## alpha-cristobalite SiO2 (101) surface carrying 4.9 × 10¹⁴ single silanols/cm², band of the Si-O stretch of OH bonded to Si (mixed with the bend of OH bonded to Si; motion of the slab's own bonds; 5 modes per cell) at the reacting site before the step O-H* + Hf(NEtMe)4 → O-Hf(NEtMe)3* + HNEtMe, cell covering 1.6 square nanometres
rev-vdW-DF2 results
average length of the stretching bonds: 1.644 Å